Computed values

1. Ge$_3$Sb$_4$Te$_3$ in R3m: r²SCAN+rVV10 theoretical density 6.22 g/cm^3, formation energy ΔE$_{cp}$ relative to the most competing phases 43 meV per atom, atomisation energy per atom 3.11 eV atom⁻¹